Calculated properties

Q: What does r2SCAN+U give for K2NiXeO6 (space group Fm-3m)?
A: The mass density is 4.90 g cm⁻³ and the energy above the lowest-energy combination of other phases is 390 meV/atom.

Task: estimate the r2SCAN+U result for LaMn2NF4 (space group I41/a).
Answer: mass density 4.94 g cm⁻³ and energy above the lowest-energy combination of other phases 250 meV/atom

Q: What does GGA-PBE give for cesium chromium iodide (Cs2CrI4) (space group P21/m)?
A: The mass density is 3.75 g cm⁻³, the energy above the lowest-energy combination of other phases is 80 meV/atom and the energy of cohesion is 2.54 eV/atom.

Task: estimate the r2SCAN meta-GGA result for intermetallic LaMgAl (space group P-62m).
Answer: mass density 3.92 g cm⁻³, energy above the lowest-energy combination of other phases 9 meV/atom, energy of cohesion 3.42 eV/atom and density of states at the Fermi level 0.25 per eV per atom

Task: estimate the GGA-PBE result for intermetallic MnCo4Ga3 (space group Im-3m).
Answer: mass density 8.75 g cm⁻³, energy above the lowest-energy combination of other phases 13 meV/atom, energy of cohesion 4.21 eV/atom and density of states at the Fermi level 0.64 per eV per atom

Task: estimate the r2SCAN meta-GGA result for hafnium nickel germanide (Hf9Ni4Ge) (space group P63/mmc).
Answer: mass density 12.51 g cm⁻³, energy above the lowest-energy combination of other phases 226 meV/atom, energy of cohesion 5.91 eV/atom and density of states at the Fermi level 1.20 per eV per atom

Task: estimate the r2SCAN meta-GGA result for cesium silver antimonide (Cs2AgSb) (space group Cmcm) (spin polarisation off).
Answer: mass density 4.84 g cm⁻³ and energy of cohesion 2.20 eV/atom

Task: estimate the r2SCAN meta-GGA result for NaMn4AsS3 (space group P4mm).
Answer: mass density 3.53 g cm⁻³, energy above the lowest-energy combination of other phases 64 meV/atom and energy of cohesion 3.77 eV/atom

Task: estimate the GGA-PBE result for beryllium phosphide (BeP2) (space group I41/amd).
Answer: mass density 2.49 g cm⁻³, energy of cohesion 3.86 eV/atom and density of states at the Fermi level 0.02 per eV per atom
As measured, BeP2 (phase not stated) has a density of 2.49 g/cm³.

Task: estimate the r2SCAN+D3 result for AsCl9 (space group C2/c).
Answer: mass density 2.17 g cm⁻³

Task: estimate the r2SCAN+rVV10 result for Ca4La2CTe5 (space group P-3m1).
Answer: mass density 5.03 g cm⁻³, energy above the lowest-energy combination of other phases 69 meV/atom and energy of cohesion 4.71 eV/atom

Task: estimate the r2SCAN+rVV10 result for Cs2PtXe (space group Fm-3m).
Answer: mass density 6.23 g cm⁻³ and energy of cohesion 1.94 eV/atom

Q: What does r2SCAN meta-GGA give for CaPd3P2 (space group P-3m1)?
A: The mass density is 6.81 g cm⁻³, the energy above the lowest-energy combination of other phases is 153 meV/atom, the energy of cohesion is 4.24 eV/atom and the density of states at the Fermi level is 0.44 per eV per atom.

Q: What does r2SCAN meta-GGA give for KIOF4 (space group P4/n)?
A: The mass density is 3.69 g cm⁻³, the energy above the lowest-energy combination of other phases is -36 meV/atom and the energy of cohesion is 3.08 eV/atom.

Q: What does r2SCAN meta-GGA give for lead zinc fluoride (Pb2ZnF6) (space group I4/mmm)?
A: The mass density is 7.97 g cm⁻³, the energy above the lowest-energy combination of other phases is 15 meV/atom and the energy of cohesion is 3.94 eV/atom.

Q: What does r2SCAN meta-GGA give for Lu4BiO4Br (space group Cmmm)?
A: The mass density is 9.67 g cm⁻³, the energy above the lowest-energy combination of other phases is 20 meV/atom and the energy of cohesion is 6.27 eV/atom.

Q: What does r2SCAN+D4 give for Bi2O2Te (space group I4/mmm)?
A: The mass density is 9.54 g cm⁻³ and the energy above the lowest-energy combination of other phases is -20 meV/atom.

Task: estimate the GGA-PBE result for cesium molybdenum fluoride (CsMoF6) (space group C2/m).
Answer: mass density 3.47 g cm⁻³, energy above the lowest-energy combination of other phases -74 meV/atom and energy of cohesion 4.45 eV/atom

Task: estimate the GGA-PBEsol result for barium platinum zinc silicide (BaPt3Zn3Si2) (space group Cmcm).
Answer: mass density 9.91 g cm⁻³ and density of states at the Fermi level 0.31 per eV per atom

Q: What does r2SCAN+U give for chromium fluoride (CrF2) (space group I4/mcm)?
A: The mass density is 3.48 g cm⁻³.
Measurements on CrF2 (P21/c) find a density of 3.79 g/cm³ (298 K).

Q: What does r2SCAN meta-GGA give for TiVSn (space group Pnma)?
A: The mass density is 6.86 g cm⁻³, the energy of cohesion is 4.39 eV/atom and the density of states at the Fermi level is 0.729 per eV per atom.

Q: What does r2SCAN meta-GGA give for rubidium zinc aluminum fluoride (RbZnAlF6) (space group Imma)?
A: The mass density is 3.85 g cm⁻³, the energy above the lowest-energy combination of other phases is -15 meV/atom and the energy of cohesion is 4.55 eV/atom.

Q: What does r2SCAN meta-GGA give for RbLiBeF4 (space group P63)?
A: The mass density is 2.93 g cm⁻³, the energy above the lowest-energy combination of other phases is -5 meV/atom and the energy of cohesion is 4.71 eV/atom.

Task: estimate the r2SCAN+D3 result for MgCl2·2H2O (space group C2/m).
Answer: mass density 1.99 g cm⁻³ and energy above the lowest-energy combination of other phases -5 meV/atom